{"compound": "Au2NiSr6", "space_group": "No. 148", "method": "r2SCAN meta-GGA", "plasma frequency [eV]": 2.16, "root-mean-square Fermi velocity [×10⁵ m/s]": 3.52, "electrical resistivity times electron MFP [×10⁻¹⁶ Ω m²]": 39.0, "minimum plasma energy ħω_p [eV]": 2.10, "maximum plasma frequency [eV]": 2.27, "resistivity scaling figure of merit ρλ for the best axis [×10⁻¹⁶ Ω m²]": 35.9}